Relaxed structures from a DFT study of CH3 adsorbed on Si-terminated NbSi2(10-12) precovered with 11.7 Si per nm²

They can include metastable forms and reference structures, such as a clean host or a free molecule. Learned potentials proposed many of the starting structures, and made any amorphous part.

A slab (CH3Nb27Si78), relaxed in rev-vdW-DF2 with the first 45 atoms held:
109
Lattice="14.3393 0 0 -4.658 10.7008 0 0 0 25" pbc="T T F"
Si 10.837 1.617 6
Si 6.56 2.243 6.037
Si -0.275 5.184 6
Si 9.787 5.81 6.037
Si 2.952 8.751 6
Si -1.325 9.377 6.037
Si 13.782 0.504 6.487
Si 2.67 4.071 6.487
Si 5.897 7.638 6.487
Nb 8.364 0.541 6.881
Si 4.105 1.081 6.863
Nb 11.592 4.108 6.881
Si 7.332 4.648 6.863
Nb 0.479 7.674 6.881
Si 10.559 8.215 6.863
Nb 0.284 2.986 7.313
Nb 3.511 6.553 7.313
Nb 6.738 10.12 7.313
Nb 1.702 0.082 7.744
Nb 4.929 3.648 7.744
Nb 8.156 7.215 7.744
Si 9.119 3.031 7.763
Si -1.993 6.598 7.763
Si 1.234 10.165 7.763
Si 12.238 1.901 8.138
Si 1.126 5.468 8.138
Si 4.353 9.035 8.138
Si 6.803 2.023 8.588
Si 2.526 2.649 8.626
Si 10.03 5.59 8.588
Si 5.753 6.216 8.626
Si -1.082 9.157 8.588
Si 8.981 9.783 8.626
Si 9.748 0.911 9.076
Si -1.364 4.478 9.076
Si 1.863 8.045 9.076
Nb 4.331 0.947 9.47
Si 0.071 1.487 9.451
Nb 7.558 4.514 9.47
Si 3.298 5.054 9.451
Nb 10.785 8.081 9.47
Si 6.525 8.621 9.451
Nb 10.589 3.393 9.901
Nb -0.523 6.96 9.901
Nb 2.704 10.526 9.901
Nb 12.003 0.497 10.341
Si 5.075 3.43 10.296
Si 8.311 7.012 10.34
Si -2.804 10.545 10.325
Nb 0.88 4.059 10.351
Nb 4.103 7.629 10.356
Si 8.203 2.283 10.725
Si 11.445 5.843 10.737
Si 0.337 9.425 10.673
Si 2.744 2.383 11.128
Si 9.234 9.564 11.143
Si 12.831 3.03 11.183
Si 5.98 5.982 11.183
Si 1.727 6.618 11.168
Si 4.946 10.191 11.23
Si 5.81 1.271 11.607
Si 8.983 4.913 11.678
Si -2.198 8.426 11.665
Nb 0.284 1.353 12.028
Si 10.384 1.878 12.023
Nb 3.511 4.897 12.118
Si -0.711 5.48 12.079
Nb 6.728 8.478 12.1
Si 2.533 9.041 12.072
Nb 3.429 0.193 12.391
Nb 6.566 3.77 12.406
Nb 9.764 7.399 12.511
Si 4.413 7.328 12.925
Nb 0.025 8.044 12.857
Si 12.096 0.189 12.96
Nb 7.996 0.877 12.965
Si 1.331 3.561 12.95
Nb 11.222 4.391 12.988
Si 4.325 2.588 13.086
Si 7.412 6.214 13.268
Si -3.607 9.833 13.343
Si 8.862 3.285 13.633
Si 1.562 6.077 13.607
Si 1.085 10.325 13.647
Si -0.923 3.062 13.723
Si -2.083 6.713 13.763
Si 4.899 9.561 13.89
Si 8.344 8.833 14.201
Si 10.332 1.068 14.407
Si 13.905 0.627 14.487
Si 4.365 5.55 14.638
Si 6.491 2.631 14.667
Si 10.126 6.284 14.716
Si -1.706 9.724 14.744
Si 2.888 3.617 14.937
Si 1.454 8.069 15.034
Si 3.947 1.24 15.073
Si 6.642 4.971 15.172
Si 11.56 2.891 15.336
Si 0.519 4.36 15.305
Si 3.822 7.893 15.321
Si 9.683 4.239 15.654
Si -0.871 7.692 15.668
Si 6.309 0.581 15.812
C 7.915 8.647 16.039
H 7.504 7.645 16.243
Si -0.614 2.326 16.252
H 7.164 9.399 16.326
H 8.818 8.799 16.65

A slab (CH3Nb27Si78), relaxed in rev-vdW-DF2 with the first 45 atoms held:
109
Lattice="14.3393 0 0 -4.658 10.7008 0 0 0 25" pbc="T T F"
Si 10.837 1.617 6
Si 6.56 2.243 6.037
Si -0.275 5.184 6
Si 9.787 5.81 6.037
Si 2.952 8.751 6
Si -1.325 9.377 6.037
Si 13.782 0.504 6.487
Si 2.67 4.071 6.487
Si 5.897 7.638 6.487
Nb 8.364 0.541 6.881
Si 4.105 1.081 6.863
Nb 11.592 4.108 6.881
Si 7.332 4.648 6.863
Nb 0.479 7.674 6.881
Si 10.559 8.215 6.863
Nb 0.284 2.986 7.313
Nb 3.511 6.553 7.313
Nb 6.738 10.12 7.313
Nb 1.702 0.082 7.744
Nb 4.929 3.648 7.744
Nb 8.156 7.215 7.744
Si 9.119 3.031 7.763
Si -1.993 6.598 7.763
Si 1.234 10.165 7.763
Si 12.238 1.901 8.138
Si 1.126 5.468 8.138
Si 4.353 9.035 8.138
Si 6.803 2.023 8.588
Si 2.526 2.649 8.626
Si 10.03 5.59 8.588
Si 5.753 6.216 8.626
Si -1.082 9.157 8.588
Si 8.981 9.783 8.626
Si 9.748 0.911 9.076
Si -1.364 4.478 9.076
Si 1.863 8.045 9.076
Nb 4.331 0.947 9.47
Si 0.071 1.487 9.451
Nb 7.558 4.514 9.47
Si 3.298 5.054 9.451
Nb 10.785 8.081 9.47
Si 6.525 8.621 9.451
Nb 10.589 3.393 9.901
Nb -0.523 6.96 9.901
Nb 2.704 10.526 9.901
Nb 12.008 0.494 10.333
Si 5.07 3.43 10.301
Si 8.303 7.012 10.341
Nb 4.101 7.62 10.283
Si -2.805 10.546 10.323
Nb 0.881 4.06 10.354
Si 8.204 2.276 10.73
Si 11.438 5.847 10.745
Si 0.335 9.426 10.676
Si 2.744 2.392 11.136
Si 9.222 9.56 11.146
Si 12.833 3.035 11.19
Si 5.975 5.985 11.189
Si 1.736 6.625 11.155
Si 4.955 10.18 11.217
Si 5.81 1.274 11.614
Si 8.994 4.905 11.674
Si -2.192 8.43 11.665
Nb 0.277 1.348 12.035
Si 10.387 1.861 12.013
Nb 3.503 4.908 12.149
Si -0.715 5.482 12.086
Nb 6.726 8.476 12.121
Si 2.576 9.001 12.116
Nb 3.413 0.202 12.398
Nb 6.571 3.773 12.402
Nb 9.78 7.391 12.483
Si 4.435 7.336 12.794
Si 12.116 0.165 12.939
Nb 0.038 8.056 12.867
Nb 7.993 0.873 12.975
Si 1.316 3.568 12.961
Nb 11.224 4.385 12.99
Si 4.33 2.6 13.094
Si 7.454 6.219 13.272
Si -3.626 9.817 13.334
Si 8.857 3.285 13.635
Si 1.53 6.071 13.581
Si -0.93 3.031 13.742
Si 1.076 10.35 13.651
Si -2.124 6.718 13.762
Si 4.733 9.444 13.986
Si 8.261 8.812 14.338
Si 10.323 1.035 14.363
Si 13.878 0.553 14.541
Si 6.499 2.682 14.684
Si 4.299 5.682 14.69
Si 10.034 6.339 14.745
Si -1.714 9.746 14.733
Si 2.895 3.677 14.923
Si 3.928 1.267 15.078
Si 1.393 8.068 15.057
Si 6.59 5.035 15.156
Si 11.543 2.86 15.335
Si 0.499 4.356 15.317
Si 9.694 4.248 15.643
Si 3.706 7.883 15.573
Si -0.939 7.703 15.667
Si 6.282 0.634 15.818
Si -0.623 2.302 16.246
C 4.079 8.121 17.411
H 5.162 8.013 17.577
H 3.77 9.129 17.73
H 3.548 7.375 18.021
